Formula  System  Method  Remark  Result
rutile TiO₂ supercell (8 formula units) with 2 Zr substituting for Ti  one quasi-random cell, stress-free, space group P1  HSE06 on r2SCAN+rVV10 geometries  not checked against measurements  calculated band gap 3.7 eV
cubic (zinc blende) AlN with compensating V_cation and V_N at 2.08% and 2.08% of their respective sublattices  stress-free, Al47N47 cell  DFT (r2SCAN)  the same calculation in HSE06 missed its lab check  calculated band gap (counting any defect levels) 0.7 eV
Pca21-phase ZrO₂ doped with 12.5% Y and 6.25% Ce (cation-site basis) and containing 3.12% compensating O vacancies (O-site basis)  stress-free, one quasi-random Zr26Y4Ce2O62 cell  hybrid DFT (HSE06)  not checked against measurements; the polar phase is strongly distorted  calculated band gap (counting any defect levels) 3.7 eV
HfO₂ in the polar orthorhombic Pca2₁ phase with Al on 6.25% of the cation sublattice, layered by filling adjacent cation planes ⊥ b in turn, and charge-compensating vacancies on 1.56% of O sites  stress-free, Hf30Al2O63 cell, uniform polarization reversal with the polar and spacer layers swapping roles  HSE06 on r2SCAN+rVV10 geometries  another path to the same state is lower  calculated band gap (at the transition state) 5.7 eV